At the r²SCAN level, a two-dimensional structure of CrFeBr<sub>6</sub> shows a net magnetization of 0.25 μ_B/atom.
According to PET-MAD-S 1.6 (machine-learned potential), hexagonal HfBaSi₃O₉ in P-6c2 (-0.8% biaxial strain in the (0001) plane) has an E<sub>strain</sub> of 0.986 meV atom⁻¹ and a mean biaxial stress (tension positive) of -1.388 GPa.